First-principles data

6-atom Sn nanocluster on the (101) face of α-cristobalite SiO2 carrying 2.4 Me3SiO groups/nm² and 2.4 OH groups/nm², best structure from the search, no reaction with the substrate
functional: PBEsol
remark: the same calculation in r2SCAN+rVV10 missed its lab check; may include a change of the surface itself
E_frag (3 + 3 atoms, fragments adsorbed): 4.98 eV